Calculated properties

A C atom (in C4H10AlO; bonded to 3 H and Al) of the adsorbed product of the step Si-H* + AlMe2(OiPr) → Si-AlMe(OiPr)* + CH4 on (2×1)-reconstructed Si0.5Ge0.5(100) with each dimer atom capped by a single H (adsorbate coverage of 0.82 per nm²) was studied in HSE06 ΔSCF on r2SCAN+rVV10 geometries (remark: its lab check passed, but had no case like this; one random arrangement of the alloy; the product may have lower forms), where its BE(C 1s) relative to E_vac of the surface prior to adsorption (single-line experimental calibration) equals 288.33 eV. The etch reaction MnCl2(s) + CH3COOH(g) → MnCl(CH3COO)(g) + HCl(g) of bulk solid phase of MnCl2 in R-3m was studied in rev-vdW-DF2//r2SCAN+rVV10 (remark: only r2SCAN+rVV10 has a lab check's verdict), where its overall reaction energy, normalised to the number of atoms removed equals 2.09 eV. Within r²SCAN, an O atom (bonded to 1 In and 2 Ga; 2.26 Å from the defect) at interstitial H (charge -1; as a hydroxyl; nearest metals Ga at 2.6 Å, Ga at 2.7 Å, Ga at 2.8 Å, Ga at 2.9 Å and Ga at 3.0 Å) in amorphous InGaO_x (In/Ga = 1/5) (remark: such values missed their lab check; a learned potential made the glass; metals trap two of the electrons, and in HSE06 such forms are almost never as stable as charge +1; includes a lasting rearrangement of the glass) is found to have a ¹⁷O quadrupolar coupling constant C_Q of 4.85 MHz and a quadrupolar asymmetry of 0.10. Zn incorporated on the Al sublattice neighboring a N vacancy (Zn_Al–V_N) in wurtzite AlN in P63mc, hexagonal (charge +1, spin 1/2, about Cs symmetry, nucleus: Al with 4 N at 1.87 to 1.92 Å, 2.99 Å from the atom with the most spin, mean of 2 alike) was studied in PBEsol on HSE06 geometries, where its Voronoi spin population of the atom equals 0.004 electrons. 2H-MoSe2 (P63/mmc) with C on 2.08% of the Se sites (6.7×10²⁰ cm⁻³) (bulk layered crystal, periodic array of neutral dopants, at the undoped r2SCAN+rVV10 lattice, no spin-orbit coupling) was studied in TASK on r2SCAN+rVV10 geometries (remark: not checked against measurements; one dopant per cell can't show mixed charge states), where its host-band free-carrier density normalised to the dopant density equals 0.00. Within RPBE on rescaled r2SCAN geometries, an extra He atom in amorphous Ti35Al15N50 (in one cell, at the most stable site, with nearby atoms N 2.35, N 2.42, Al 2.46, Ti 2.48, N 2.50, N 2.50, N 2.56, N 2.59, Ti 2.59, Al 2.61, N 2.64, Ti 2.67, Ti 3.02, Ti 3.08 Å away, without zero-point energy) (remark: not checked against measurements; a learned potential made the glass) is found to have a solution energy of helium at the most stable site per atom, w.r.t. He gas of 1.05 eV. Within r2SCAN+rVV10, antipolar Pbca HfO2 co-doped with 3.12% Al and 3.12% Y on the cation sublattice and charge-compensated by 1.56% vacancies on the O sublattice (relaxed lattice parameters and positions (zero stress), one Hf30AlYO63 SQS, no configurational averaging) is found to have a cell volume per cation of 32.94 Å³. Within RPBE//rev-vdW-DF2, SiCl4(a) → SiCl3(a) + Cl(a) on Si-terminated t-WSi2(112) predosed to a coverage of 2.4 O atoms/nm² (in-plane cell area 1.24 nm²) (remark: the surface itself rearranges; the layer has a lower arrangement that the search missed; counts from the reactant's rearranged layer; the top may be too high, as its layer is in a higher form than the reactant's) is found to have an Ea,rev (from separately adsorbed products) of 2.59 eV.